Crystal	Symmetry	Case	Functional	Remark	Result
ZB gallium arsenide	-	missing Ga atom paired with Si at the Ga position (VGa–SiGa), charge -2, atom: Si with 4 As at 2.36 to 2.42 Å, part of the defect	r2SCAN ΔSCF	such values missed their lab check; one k-point can split like atoms by about 0.3 eV; the frozen core may make Si's shifts 10 to 20% too large	ΔEB(Si 2p) relative to Si_Ga (q = +1) -0.86 eV; Si 2p BE shift due to initial-state effects, relative to the Si-on-Ga defect at q = +1 -0.87 eV; core-hole screening contribution to the Si 2p binding-energy shift with respect to substitutional Si_Ga with charge +1 0.01 eV
Ni2Si	Pnma	P on Si's site	PBEsol	not checked against measurements	defect formation energy relative to the lowest-energy P site at the Ni-rich limit where a native defect becomes spontaneous 0.00 eV; defect formation energy relative to the lowest-energy P site at the Si-rich limit where a native defect becomes spontaneous 0.00 eV; formation energy relative to the most stable P site, at the midpoint of the chemical potential range 0.00 eV
IrH(PF3)2(a) → IrH(PF3)(a) + PF3(a) on the iridium (111) surface	-	-	harmonic transition-state theory on RPBE//rev-vdW-DF2	the saddle has no imaginary mode on a rigid slab	log10(k1/s⁻¹), forward step, T = 200 °C 5.7; log10(k1/s⁻¹), forward step, T = 300 °C 6.9; log10(k1/s⁻¹), forward step, T = 400 °C 7.7; log10 of the reverse rate constant in s⁻¹ at 300 °C, per site at unit coverages 6.5
gaseous BH2I	-	-	ωB97X-D3(BJ)	-	dipole moment 0.52 D
Al substituting for Ni at the Σ5 (210)[001] symmetric tilt grain boundary in fluorite NiSi2	-	substituting for Ni 2.0 Å from the boundary plane, one solute atom per 1.30 nm²	r2SCAN	not checked against measurements	E_seg vs. substitutional solute in bulk NiSi2 (E_seg < 0: segregation favored) -0.30 eV
reaction 1/2 [RhCl3]2(g) → Rh(s) + 3/2 Cl2(g)	-	-	CCSD(T) with measured sublimation enthalpies	-	reaction enthalpy at 298 K 0.45 eV
gaseous FeI2(CO)2	-	name: dicarbonyldiiodoiron	ωB97X-D3(BJ)	a ground state's spin is unsure	centre-to-ligand Fe–I distance 2.496 angstrom; centre-to-ligand Fe–C distance 2.124 angstrom; bond angle ∠(C–Fe–C) 100 degrees; smallest angle between Fe–C and Fe–I bonds at the same Fe atom 102 degrees; largest C–Fe–I bond angle 103 degrees; bond angle ∠(I–Fe–I) 140 degrees
fluorinated wurtzite ZnO(10-10), with 11.9 F per nm²	-	ligand transfer F* + HCl → Cl* + HF, which hands Cl to a top Zn atom (originally bonded to 4 F and 1 O), 1.34 nm² cell	transition-state theory on r2SCAN+rVV10	this method missed its lab check on barriers; the surface is metastable, as it has a lower form	base-10 logarithm of the forward rate constant in s⁻¹ at 150 °C, with the adsorbed state as the initial state 11.6; base-10 logarithm of the forward rate constant in s⁻¹ at 250 °C, with the adsorbed state as the initial state 11.7; base-10 logarithm of the forward rate constant in s⁻¹ at 350 °C, with the adsorbed state as the initial state 11.7
TiPdSi	Pnma	r2SCAN structure, axes b < a < c	HSE06 + Boltzmann transport with a constant mean free path	the same calculation in r2SCAN missed its lab check	apparent Hall density at T = 295 K based on the magnitude of the average RH 0.0854 ×10²² cm⁻³; ratio of Hall mobility to mean free path (in nm) at 295 K 5.51 cm2/V·s
gas-phase electron-impact dissociative ionization GeHI3 + e⁻ → H⁺ + GeI3 + 2e⁻	-	-	ωB97M-V//ωB97X-D3(BJ)	not checked against measurements	thermodynamic threshold (T = 0 K) 16.40 eV
Ta(CH3)3Cl2(a) + Al(a) → Ta(CH3)3Cl(a) + AlCl(a) on Al3Ta(110) (Al-terminated)	-	-	RPBE//rev-vdW-DF2	this method puts whole depositions too far uphill; an adsorbed state has a lower form, perhaps behind a barrier	reaction energy with each species adsorbed separately -0.78 eV
5-layer stack of WSe2 in AbA BcB CaC BcB CbC stacking	-	site order: bottom to top, uppercase = anion	r2SCAN+rVV10	not checked against measurements	vacuum-aligned CBM at fractional position 0.53 along Γ→K (top-side vacuum reference) -3.807 eV; proportion of the conduction-band-edge state localised in layer 1 from the bottom 11 %; proportion of the conduction-band-edge state localised in layer 2 from the bottom 22 %; proportion of the conduction-band-edge state localised in layer 3 from the bottom 23 %; proportion of the conduction-band-edge state localised in layer 4 from the bottom 29 %; proportion of the conduction-band-edge state localised in layer 5 from the bottom 14 %
amorphous oxide with a metal composition of In:Ga:Zn = 1:3:6	-	Zn atom (bonded to 4 O at 1.91 to 2.13 Å), defect-free, melt-quenched sample 1	r2SCAN with semicore states	such values missed their lab check; a learned potential made the glass	⁶⁷Zn quadrupole coupling C_Q (eQV_zz/h) 30.7 MHz
anatase titanium dioxide	No. 141	Al at the Ti position (AlTi), charge +1, spin 1, about Cs symmetry, nucleus: Ti with 6 O at 1.85 to 2.10 Å, 2.1 Å from the atom with the most spin	HSE06	a lower, rearranged state exists	l = 1 component of the spin population in the atom's PAW sphere -0.003 electrons; d-orbital spin population in the atom's PAW sphere -0.022 electrons
gas-phase reaction WF6 + B(OH)(OSiH3)2 → W(OB(OSiH3)2)F5 + HF	-	second reactant: a molecular model of boron's hydroxyl; surface modeled: silica	transition-state theory with Eckart tunneling on PW6B95-D3(BJ)//ωB97X-D3(BJ)	not checked against measurements	log10 of the high-pressure-limit rate constant (cm³ molecule⁻¹ s⁻¹) at 100 °C -26.3; log10 of the high-pressure-limit rate constant (cm³ molecule⁻¹ s⁻¹) at 200 °C -24.0; log10 of the high-pressure-limit rate constant (cm³ molecule⁻¹ s⁻¹) at 300 °C -22.4; log10 of the high-pressure-limit rate constant (cm³ molecule⁻¹ s⁻¹) at 400 °C -21.3
cyclo-CCHCHCHCH adsorbed on the Al/Co-terminated CoAl(110) surface	-	-	RPBE//rev-vdW-DF2	the same calculation in rev-vdW-DF2 missed its lab check	E_f (vs. CH4(g), H2(g)) 7.21 eV
the reaction Mo(NH)I3* → Mo(NH)I2* + I* on Mo/N-terminated β-Mo2N(001)	-	-	optB88-vdW//rev-vdW-DF2	this method puts whole depositions too far uphill; the program warned about an electronic state	reaction energy with each species adsorbed separately -0.63 eV
amorphous oxide with a metal composition of In:Ga:Zn = 2:1:1	-	O atom (bonded to 3 In; 3.00 Å from the defect) at an O vacancy holding one H (charge -1; as H on metal; the missing O was bonded to 4 In; nearest metals In at 1.9 Å, In at 2.4 Å, In at 2.7 Å, In at 2.9 Å and In at 3.5 Å)	r2SCAN	such values missed their lab check; a learned potential made the glass; it may ionize in a larger cell; metals trap two of the electrons, and in HSE06 such forms are almost never as stable as charge +1	nuclear quadrupole coupling constant C_Q of ¹⁷O 4.27 MHz; asymmetry parameter of the nuclear quadrupole interaction 0.42
tetragonal copper dialuminide	No. 140	Si at the Al position (SiAl), element-rich limits at μi = μi(pure element) or where a vacancy formation energy reaches zero, other compounds neglected	optB86b-vdW on r2SCAN geometries	not checked against measurements	solution energy of Si under Cu-rich conditions, relative to bulk Si 0.17 eV; solution energy of Si under Al-rich conditions, relative to bulk Si 0.41 eV
Ru(10-10) with one top-layer Ru atom replaced by Ge	-	-	RPBE on rescaled rev-vdW-DF2 geometries	the same calculation in rev-vdW-DF2 missed its lab check on pure metals	E_sub (Ge replacing Ru, solid Ge and Ru as references) -1.63 eV; seg. energy (ref. like site at depth 4.6 Å, negative favors this site) -1.93 eV
zinc-blende AlAs	F-43m	Cr on Al's site	r2SCAN with HSE06 band edges	this method missed its lab check	highest thermodynamically stable charge state 1 e; minimum stable charge q_min -1 e
a-SiCN:H (39 at.% H, Si36N22C28H54)	-	reaction Si-H + HCl → Si-Cl + H2 of one molecule with one Si-H bond, for one reaction site picked to give a low-energy transition state, where H bonded to 1 Si is displaced from Si bonded to 1 H, 1 N and 2 C, breaking a 1.49 Å bond	rev-vdW-DF2 on r2SCAN+rVV10 geometries	not checked against measurements; the glass is a bond-switching model	pre-reaction complex (PRC) formation energy from the free gas molecule and the empty glass host -0.38 eV
CH3Cl adsorbed on Mo(110)	-	-	optB88-vdW//rev-vdW-DF2	the same calculation in rev-vdW-DF2 missed its lab check	binding energy to the surface (negative if bound) -0.71 eV; energy of formation from CH4(g), HCl(g) and H2(g) 0.12 eV
one N atom replacing one O atom in amorphous In-Ga-Zn oxide (In:Ga:Zn atomic ratio 3:1:1)	-	oxygen site, original nearest neighbors: Ga 1.83 Å, In 2.07 Å, In 2.20 Å	r2SCAN	a learned potential made the glass; not checked against measurements, and a related check on crystals missed; a single hole may be bound too weakly; one site in one model	donor ionization energy (0/+) 0.52 eV; charge-state transition level (0/+) referenced to the VBM 0.62 eV